| formula | system | method | remark | transition level above valence band of Si0.25Ge0.75 (-1/-2) [eV] |
|---|---|---|---|---|
| Ge dangling bond (backed by two Ge and one Si) with added OH near the interface of SiO2 on relaxed Si0.25Ge0.75(001) | at a depth of 0.5 Å in the Si0.25Ge0.75 from interface 2 | HSE06 | one site in one model; a metastable level; a lower structure may be missing; the passivant doesn't stay bonded at the defect; the defect moves or rebonds away from this site; its rebonding leaves an atom further out short of a bond; its depth differs with its charge; this method missed its lab check | 0.71 |